Computed values

We ran rSCAN on Mo₂VRh (space group P4/mmm) and found that its DOS near EF (about ±0.2 eV) is 1.027 states/eV per atom and its mean Fermi speed is 3.096 10⁵ m/s.
We ran GGA-PBEsol on CaPbCdO₂Br₂ (space group Cm) (remark: doubtful) and found that its directionally averaged hole effective mass (harmonic mean) is 0.847 m_e.
We ran HSE on Tl₄SbBi₃ (space group P4̄3m) (using the In₄SbBi₃ cell parameters) and found that its DOS near EF (about ±0.2 eV) is 0.106 states/eV per atom.
We ran SevenNet-0 (machine-learned potential) on Ag₂MgGeSe₂Te₂ (space group C2) and found that its lowest optical-branch frequency at the BZ center (negative for an imaginary mode) is 25.78 cm⁻¹.
When MnSnO3 (space group R-3) (on the lattice of MgSnO3) is calculated with PBEsol+DMFT, the largest screened d-shell local moment in the paramagnetic phase is 4.838 Bohr magnetons and the instantaneous d-shell moment (maximum over sites) is 4.854 Bohr magnetons.
When CaCl2 (space group Pbcn) is calculated with B3PW91, the calculated min. direct gap is 7.495 eV. In experiments on CaCl2 (Pnnm), the band gap is 10.5 eV (single crystal, XPS and quantum yield).
We ran PET-OMat-S (machine-learned potential) on YSc3O6 (space group R-3) and found that its volume is 13 Å³ per atom.
When GaB₃N₃P (space group R3m) is calculated with PET-OMat-S (machine-learned potential), the volume is 9 Å³ per atom.
When Rh₄SbAs₃Se₄ (space group R3) is calculated with optB86b-vdW (remark: doubtful: it includes the strain energy of another functional's geometry), the ΔHf is -0.5 eV per atom.
When TiPtNiZn (space group I4̄m2) (-0.75% strain applied along the [100] axis) is calculated with HSE, the strain energy is 0.176 meV atom⁻¹ and the uniaxial stress σ (positive in tension) is -0.524 GPa.
We ran GGA-PBEsol on ErPdSb (space group F4̄3m) (remark: without LO-TO splitting) and found that its highest phonon wavenumber at q = 0 (without LO–TO splitting) is 143 cm⁻¹.
When HgZn₄Se₃Te₂ (space group Imm2) is calculated with r²SCAN, the ρ is 6.037 g/cm³, the average nearest-neighbour interatomic distance is 2.533 Å, the lattice constant a is 4.190 Å, the unit-cell parameter b is 4.208 Å, the lattice constant c is 29.77 Å and the average of the 4 shortest interatomic distances from the Hg site is 2.734 Å.
We ran r²SCAN on ScTaO₄ (scandium tantalate) (space group I4₁md) and found that its ΔHf is -3.5 eV per atom.
We ran GGA-PBEsol on CsIrSe₂ (space group P3̄m1) (using the CsIrS₂ cell parameters) (remark: without LO-TO splitting) and found that its highest phonon wavenumber at q = 0 (without LO–TO splitting) is 250 cm⁻¹.
When BeAg₂SnSe₄ (space group I4̄) is calculated with GGA-PBEsol, the volume is 24 Å³ per atom.
We ran LMBJ on Cd₂Zn₂S₃Se (space group Cmm2) and found that its calculated energy gap is 2.7 eV.
We ran GGA-PBEsol on rock-salt ScS (space group Fm-3m) (-2.25% uniaxial strain along [001], other dimensions held) and found that its DOS near EF (about ±0.2 eV) is 0.488 states/eV per atom, its mean Fermi speed is 7.679 10⁵ m/s, its strain energy is 8.344 meV atom⁻¹ and its uniaxial stress σ (positive in tension) is -7.211 GPa.
When BaPd₂As₂ (space group P4/mmm) is calculated with vdW-DF2, the lowest optical-branch frequency at the BZ center (negative for an imaginary mode) is 55.37 cm⁻¹.
We ran HSE on Al3BAs3Sb (space group P3m1) and found that its compression modulus is 75 GPa.
We ran GGA-PBEsol on WRuIrCu (space group Pmmm) and found that its volume is 14 Å³ per atom.
We ran HSE on Cs₂CaH₂F₂ (space group I4/mmm) (1 GPa) (remark: without LO-TO splitting) and found that its highest phonon wavenumber at q = 0 (without LO–TO splitting) is 951 cm⁻¹.
When SrSnWO₆ (space group P312) is calculated with PBE0-1/3, the lowest optical-branch frequency at the BZ center (negative for an imaginary mode) is 76.61 cm⁻¹.
When YNbAl₄ (space group F4̄3m) is calculated with HSE, the lowest optical-branch frequency at the BZ center (negative for an imaginary mode) is 136.7 cm⁻¹.
We ran LAK on CaMg2H6 (space group P4/mmm) and found that its electron band mass is 0.51 m_e.